Simulation summary

1. amorphous InGaZnO4 with a low mass density of 4.75 g cm⁻³, O atom (bonded to 3 In and 1 Ga; 2.47 Å from the defect) at interstitial H (charge -1; as H on metal; nearest metals In at 1.9 Å, Zn at 1.9 Å, In at 2.3 Å, Ga at 3.1 Å and In at 3.3 Å): HSE06 on r²SCAN geometries (remark: such values missed their lab check; a learned potential made the glass; usually not the lowest form at this charge; includes a lasting rearrangement of the glass) electric quadrupole coupling constant C_Q of the O-17 nucleus -3.05 MHz